{"formula": "CaYRh2Zn", "sg": "Imm2, No. 44", "case": "at a temperature of 600 K", "xc": "DFT (r2SCAN)", "ω at 50% κ_ph accumulation [cm⁻¹]": 55, "ω at 90% κ_ph accumulation [cm⁻¹]": 114}
{"formula": "HgZnSe2", "sg": "Cm, No. 8", "case": "n-type carriers", "xc": "HSE06 + spin-orbit coupling", "maximum PF/τ at 300 K [×10¹⁰ W/(m K² s)]": 1.1, "maximum PF/τ at 600 K [×10¹⁰ W/(m K² s)]": 3.0, "maximum PF/τ at 900 K [×10¹⁰ W/(m K² s)]": 5.4}